Simulation summary

compound; space group; system; experiment; method; remark; result
NaLi2LaBi2; P-3m1; -; -; DFT (r2SCAN); without LO-TO splitting; top zone-centre optical mode 328 cm^-1
hcp ruthenium metal; -; -; band gap 0 eV (hexagonal, a metal, no gap); GW (G0W0 from PBE); -; calculated electronic band gap 0.00 eV
BaAuBiS3; P2_1/m; -; -; SCAN; doubtful: it includes the strain energy of another functional's geometry; E_form -0.97 eV/atom
3R-copper(I) aluminate; -; +2% uniaxial deformation along [1-100]; -; hybrid DFT (HSE06); -; mean lateral strain ε_lat -0.345 %